DFT results

[transition-state theory on ωB97M-V//r2SCAN+rVV10] amorphous SiO2 with 4.1 OH per nm², reaction butanal → C4H8O* (in which the surface's O-Si bond parts), 1.45 nm² cell, gas at 10 Pa (remark: r2SCAN+rVV10 missed its lab check on sticking probabilities; one patch of a glass that a learned potential made; the slab has a lower form; with estimated vibrations): log10 of net reaction events per site per second at 150 °C, disregarding competing reactions = -12.4, log10 of net reaction events per site per second at 250 °C, disregarding competing reactions = -10.3, log10 of net reaction events per site per second at 350 °C, disregarding competing reactions = -8.9, log10 of net reaction events per site per second at 450 °C, disregarding competing reactions = -7.9